Task: estimate the WC result for Ba3Zn2As4 (space group C2/m, monoclinic) (remark: doubtful: it includes the strain energy of another functional's geometry).
Answer: heat of formation -0.86 eV atom⁻¹

Q: What does WC give for LaYAl2O6 (space group P4/mmm, tetragonal) (remark: doubtful: it includes the strain energy of another functional's geometry)?
A: The heat of formation is -3.33 eV atom⁻¹.

Q: What does r2SCAN give for WGeSi (space group I4mm)?
A: The heat of formation is -0.06 eV atom⁻¹.

Task: estimate the PBE result for PbSi7C8 (space group P3m1, trigonal) (remark: doubtful: it includes the strain energy of another functional's geometry).
Answer: heat of formation 0.11 eV atom⁻¹

Q: What does PBE+D3(BJ) give for nevskite (BiSe)?
A: The heat of formation is -0.33 eV atom⁻¹.
Experiment gives BiSe (P-3m1) a formation enthalpy of -48.1 kJ/mol, or -0.249 eV/atom (298.15 K, direct synthesis calorimetry).

Q: What does PBE give for PbCdCl4 (space group P4/mmm, tetragonal)?
A: The heat of formation is -1.04 eV atom⁻¹.

Q: What does PBEsol give for SrMgSe2 (space group R-3m, rhombohedral)?
A: The heat of formation is -1.62 eV atom⁻¹.

Task: estimate the LAK result for ordered InP0.75Sb0.25 (space group P3m1, trigonal) (remark: doubtful: it includes the strain energy of another functional's geometry).
Answer: heat of formation -0.37 eV atom⁻¹

Task: estimate the RPBE result for BaSrZr2O6 (space group Pmm2, orthorhombic) (remark: doubtful: it includes the strain energy of another functional's geometry).
Answer: heat of formation -3.08 eV atom⁻¹

Task: estimate the PBEsol result for MgCdZn2O4 (space group P3m1, trigonal) (P3m1 ordering, 10% unlike pairs).
Answer: heat of formation -1.65 eV atom⁻¹

Q: What does SevenNet-l3i5 (machine-learned potential) give for CrTaNbC3 (space group I4mm, tetragonal)?
A: The heat of formation is -0.27 eV atom⁻¹.

Task: estimate the PBE result for RhAg4 (space group I4/m, tetragonal) (remark: doubtful: it includes the strain energy of another functional's geometry).
Answer: heat of formation 0.18 eV atom⁻¹

Q: What does PBE give for ErPrCo17 (space group R3m)?
A: The heat of formation is -0.07 eV atom⁻¹.

Q: What does LDA give for ordered PbS0.5Se0.5 (space group R-3m, rhombohedral) (remark: doubtful: it includes the strain energy of another functional's geometry)?
A: The heat of formation is -0.55 eV atom⁻¹.

Q: What does PET-OMat-S (machine-learned potential) give for Mo3Ru3Ge2Si (space group P-6, hexagonal)?
A: The heat of formation is -0.13 eV atom⁻¹.

Task: estimate the PET-MAD-S 1.6+D3(BJ) (machine-learned potential) result for CuGaCl2Br2 (space group Cm, monoclinic).
Answer: heat of formation -0.93 eV atom⁻¹

Q: What does LDA give for MoVS4 (space group P-6m2, hexagonal) (remark: doubtful: it includes the strain energy of another functional's geometry)?
A: The heat of formation is -1.07 eV atom⁻¹.

Task: estimate the PBEsol result for Cd2TeS (space group Cm).
Answer: heat of formation -0.48 eV atom⁻¹

Task: estimate the PBEsol result for Ti3WSi4 (space group Pmmm, orthorhombic).
Answer: heat of formation -0.46 eV atom⁻¹

Task: estimate the PBEsol result for In3AlN4 (space group P-43m) (remark: doubtful: it includes the strain energy of another functional's geometry).
Answer: heat of formation -0.32 eV atom⁻¹

Q: What does MACE-MPA-0 (machine-learned potential) give for Zr4MoN5 (space group R-3m, rhombohedral)?
A: The heat of formation is -1.42 eV atom⁻¹.

Q: What does vdW-DF2 give for WC (space group P6_3mc, hexagonal) (remark: doubtful: it includes the strain energy of another functional's geometry)?
A: The heat of formation is 0.38 eV atom⁻¹.
When WC (hexagonal, P-6m2) is measured, the formation enthalpy is -9.1 kcal/mol.

Task: estimate the r2SCAN+rVV10 result for GeSc2Te4 (space group R-3m).
Answer: heat of formation -0.98 eV atom⁻¹

Q: What does SCAN give for Pb5SnS3Se3 (space group Cm, monoclinic) (remark: doubtful: it includes the strain energy of another functional's geometry)?
A: The heat of formation is -0.57 eV atom⁻¹.

Task: estimate the MACE-MPA-0 (machine-learned potential) result for a nanosheet of SnHfS2Se2.
Answer: heat of formation -0.86 eV atom⁻¹

Task: estimate the PBE result for ordered Si0.25Ge0.75 (space group P3m1, trigonal).
Answer: heat of formation 0.03 eV atom⁻¹

Task: estimate the PW91 result for MnFe3 (space group C2/m, monoclinic) (remark: doubtful: it includes the strain energy of another functional's geometry).
Answer: heat of formation 0.04 eV atom⁻¹

Task: estimate the PBE result for RuNbO4 (space group Cmmm, orthorhombic) (remark: doubtful: it includes the strain energy of another functional's geometry).
Answer: heat of formation -1.80 eV atom⁻¹

Task: estimate the PW91 result for ordered In0.5Ga0.5N (space group P3m1, trigonal).
Answer: heat of formation -0.11 eV atom⁻¹

Task: estimate the PBE result for KAgGeF6 (space group F-43m, cubic).
Answer: heat of formation -2.27 eV atom⁻¹

Q: What does rev-vdW-DF2 give for W2MoReS8 (space group P3m1, trigonal) (remark: doubtful: it includes the strain energy of another functional's geometry)?
A: The heat of formation is -0.83 eV atom⁻¹.

Q: What does PET-OMat-S (machine-learned potential) give for NaCl-type LuN?
A: The heat of formation is -1.94 eV atom⁻¹.
In experiments on LuN (Fm-3m), the formation enthalpy is -72.2 kcal/mol (NaCl type).